DFT results

| Crystal | Space group | Theory | Result |
|---|---|---|---|
| TlEr2Cu3S5 | Cmcm | r²SCAN | C$_{44}$ 27.2 GPa; C$_{55}$ 31.2 GPa; C$_{66}$ 33.5 GPa |
| orthorhombic Ga$_{3}$AsTe$_{3}$ | Pmn2$_{1}$ | r²SCAN+rVV10 | C$_{44}$ 32.7 GPa; C$_{55}$ 34.4 GPa; C$_{66}$ 13.7 GPa |
| Mg2FeRh5B2 | P4/mbm | r²SCAN | C$_{11}$ 314 GPa; C$_{12}$ 142 GPa; C$_{13}$ 125 GPa; C$_{33}$ 392 GPa; C$_{44}$ 98.1 GPa; C$_{66}$ 96.5 GPa |
| monoclinic AgCdO$_{2}$ | C2/m | r²SCAN | C$_{46}$ 7.5 GPa |
| LaCoZn | C2/m | r²SCAN | C$_{44}$ 31.1 GPa; C$_{55}$ 12.3 GPa; C$_{66}$ 39.9 GPa; C$_{15}$ 4.0 GPa; C$_{25}$ -6.2 GPa; C$_{35}$ -5.2 GPa |
| tetragonal CeScSi | I4/mmm | r²SCAN | C$_{11}$ 106 GPa; C$_{12}$ 41.4 GPa; C$_{13}$ 32.1 GPa; C$_{33}$ 133 GPa; C$_{44}$ 34.4 GPa; C$_{66}$ 64.3 GPa |
| orthorhombic Ba$_{3}$Pt$_{2}$Zn$_{2}$ | Immm | r²SCAN | C$_{11}$ 69.9 GPa; C$_{12}$ 25.6 GPa; C$_{13}$ 34.3 GPa; C$_{22}$ 58.9 GPa; C$_{23}$ 29.7 GPa; C$_{33}$ 45.8 GPa |
| monoclinic Fe$_{2}$V$_{4}$O$_{13}$ | P2$_{1}$/c | r²SCAN+U | C$_{46}$ 7.5 GPa |
| triclinic La$_{2}$MnCrO$_{6}$ | P$\bar{1}$ | r²SCAN+U | C$_{11}$ 298 GPa; C$_{12}$ 122 GPa; C$_{13}$ 132 GPa; C$_{22}$ 230 GPa; C$_{23}$ 101 GPa; C$_{33}$ 295 GPa |
| monoclinic Na$_{2}$Ni$_{2}$B$_{12}$O$_{21}$ | C2/c | r²SCAN+U | C$_{46}$ 6.6 GPa |
| hexagonal Sr$_{3}$Al$_{5}$ | P6$_{3}$/mmc | r²SCAN | C$_{11}$ 90.6 GPa; C$_{12}$ 17.4 GPa; C$_{13}$ 22.2 GPa; C$_{33}$ 79.4 GPa; C$_{44}$ 25.5 GPa |
| Ca2IrZn | Amm2 | r²SCAN | C$_{44}$ 28.8 GPa; C$_{55}$ 24.7 GPa; C$_{66}$ 29.2 GPa |
| rhombohedral In$_{3}$CrF$_{6}$ | R$\bar{3}$ | r²SCAN+U | C$_{15}$ 3.0 GPa |
| monoclinic CoRh$_{3}$As$_{4}$ | Pm | r²SCAN | C$_{44}$ 69.6 GPa; C$_{55}$ 84.7 GPa; C$_{66}$ 74.8 GPa; C$_{15}$ -1.4 GPa; C$_{25}$ -4.3 GPa; C$_{35}$ 2.2 GPa |
| rhombohedral HgZnTe$_{2}$ | R3m | r²SCAN+rVV10 | C$_{11}$ 72.9 GPa; C$_{12}$ 33.5 GPa; C$_{13}$ 31.6 GPa; C$_{33}$ 83.6 GPa; C$_{44}$ 16.0 GPa; C$_{14}$ -6.9 GPa |
| tetragonal Ba$_{2}$Sc$_{2}$Si$_{2}$O | I4/mmm | r²SCAN+rVV10 | C$_{11}$ 120 GPa; C$_{12}$ 45.5 GPa; C$_{13}$ 14.1 GPa; C$_{33}$ 57.7 GPa; C$_{44}$ 21.2 GPa; C$_{66}$ 78.5 GPa |